Calculated properties

MgCu2SnSe3Te (Cm); N12 (remark: without LO-TO splitting); highest zone-center phonon frequency 279 cm-1
ZrW2Si6 (C222); PET-MAD-S 1.6 (machine-learned potential); shear modulus (Hill average) 141.9 GPa; Young's modulus (Hill average) 335.6 GPa; Poisson's ratio (Hill average) 0.182; longitudinal speed of sound in a polycrystal 6.693 km/s; transverse speed of sound in a polycrystal 4.172 km/s; elastic Debye temperature 565.3 K
SiSn (P-6m2, No. 187); WC; volume 26.9 Å³/atom
BaAgP (P-6m2, No. 187), under uniaxial strain of -4.5% in the [0001] direction; HSE06; calculated smallest direct gap 1.473 eV; energy relative to the unstrained cell 14.82 meV/atom; uniaxial stress, positive in tension -3.973 GPa